- orthorhombic Ba2InSbSe5 (Cmc2_1): r²SCAN+rVV10, an upper bound polar well depth 100.5 meV/atom
- orthorhombic LiMnF3 (Pnma): r²SCAN+U, an upper bound polar well depth 0.0 meV/atom, polarization switching barrier 0.0 meV/atom
- rhombohedral LiMoO2 (R-3m): r²SCAN+U, an upper bound polar well depth 0.0 meV/atom, polarization switching barrier 0.0 meV/atom
- monoclinic WMoO6 (Pc): r²SCAN+U, an upper bound polar well depth -11.4 meV/atom, polarization switching barrier 45.1 meV/atom
- LiNbO3-type FeInO3: r²SCAN+U, an upper bound polar well depth 93.1 meV/atom, polarization switching barrier 93.1 meV/atom
- orthorhombic Li2MnF4 (Pmmn): r²SCAN+U, an upper bound polar well depth 0.0 meV/atom, polarization switching barrier 0.0 meV/atom
- LiAl2NbN4 (P21): r²SCAN, an upper bound polar well depth 35.9 meV/atom, polarization switching barrier 41.7 meV/atom
- monoclinic Sn5P12S5 (P2_1): r²SCAN+rVV10, an upper bound polar well depth 9.2 meV/atom, polarization switching barrier 21.2 meV/atom